Calculated properties

[HSE06] O vacancy with added OH near the Si4O5N2/Si(001) interface, 0.3 Å from interface 1 on the amorphous Si4O5N2 side (remark: one site in one model; a lower structure may be missing; its depth differs with its charge; this method missed its lab check): Et − Ev (0/-1), Si = 0.92 eV
[TASK] interstitial Si near the interface of HfO2/SiO2 on Si(001), 1.7 Å into the amorphous SiO2 from interface 2, the first interface of SiO2 with HfO2, bonded to 2 O at charge +2, bonded to 3 O + 1 Si at charge 0 (remark: one site in one model; includes a wider rearrangement of the stack; not converged with the cell's size; the same calculation in HSE06 missed its lab check): Et − Ev (+2/+1), Si = 0.98 eV
[HISS] O interstitial near the interfaces of Hf0.5Zr0.5O2 on SiO2 on Si(001), 1.9 Å into the amorphous Hf0.5Zr0.5O2 from interface 3, the second interface of SiO2 with Hf0.5Zr0.5O2, bonded to 1 Hf + 1 O + 1 Zr at charge 0, bonded to 1 Hf + 1 Zr at charge -2 (remark: one site in one model; one charge is only metastable; includes a wider rearrangement of the stack; the defect moves or rebonds away from this site; not converged with the cell's size; its depth differs with its charge; the same calculation in HSE06 missed its lab check): Et − Ev (0/-2), Si = -1.53 eV